Within DFT-r2SCAN, an In atom (bonded to 5 O; 3.37 Å from the defect) at an O vacancy (charge +2; the missing O was bonded to 3 In and 1 Zn; nearest metals In at 2.4 Å, In at 2.6 Å, Zn at 2.8 Å, In at 3.2 Å and Zn at 3.3 Å) in InGaZnO4 (amorphous, low density, 5.24 g/cm³) (remark: such values missed their lab check, which had only other elements; a learned potential made the glass; includes a lasting rearrangement of the glass) is found to have a nuclear quadrupole interaction constant C_Q(¹¹⁵In) of 108 MHz and an asymmetry parameter η of the electric field gradient tensor of 0.69.